First-principles data

formula; space group; theory; remark; Au4Al3–Ag4Al3 mixing energy (I4/mmm endmembers as reference) [meV atom⁻¹]
Ag7AuAl6; Amm2; EAM (force field); doubtful: the cell and its end members may not have kept one structure; -1.294